| compound | case | functional | remark | result |
|---|---|---|---|---|
| bare Ru(0001) | surface Ru atom (bonded to 9 Ru, and to C of the adsorbate; 0.1 Å above the adsorbate-free surface's top heavy atom; one of 2 alike) beside intact adsorbed CH2, coverage 0.99 per nm² | PBEsol ΔSCF on r²SCAN+rVV10 geometries | - | Ru 3d5/2 core-level binding energy (CLBE, Fermi-level reference, aligned to one measured peak) 279.76 eV; ΔBE(Ru 3d5/2) vs. the substrate peak -0.23 eV |
| bare RuAl(110) | surface Ru atom (bonded to 6 Al and 4 Ru, and to Cl of the adsorbate; 0.1 Å above the adsorbate-free surface's top heavy atom; one of 2 alike) beside intact adsorbed SiCl4, coverage 1.00 per nm² | r²SCAN ΔSCF on r²SCAN+rVV10 geometries | its lab check passed, but had no case like this; its calibration, in a metal, may not carry over; at best metastable, as a reacted form is lower | Ru 3d5/2 core-level binding energy (CLBE, Fermi-level reference, aligned to one measured peak) 278.66 eV |